Computed values

[r²SCAN] B20 nickel monosilicide, beryllium substitutional on silicon, with 6.25% beryllium: N(E) within ~0.4 eV of EF = 0.285 states/eV per atom
[r2SCAN+SOC] Zr-Pd compound Zr3Pd4 [R-3], platinum substitutional on palladium (site 2 of 3), 1 in every 16 substituted: N(E) within ~0.4 eV of EF = 0.695 states/eV per atom
[GGA-PBEsol] La2PdZn4Ga3 [P-4m2]: N(E) within ~0.4 eV of EF = 0.475 states/eV per atom
[r²SCAN] V-Ni-Ga compound VNi2Ga [Fm-3m], molybdenum substitutional on vanadium, 1 in every 8 substituted: N(E) within ~0.4 eV of EF = 0.851 states/eV per atom